Computed values

CaMo5O8 (P21/c) by HSE06 -> V/N 11.3 Å^3/atom
ordered Ga1.75Al0.25O3 (P-1) by r²SCAN with independent particles and HSE06's gap, where absorption reaches 1 per μm (remark: by direct transitions alone, 0.12 eV above the indirect gap) -> E(α = 1 μm⁻¹) 4.50 eV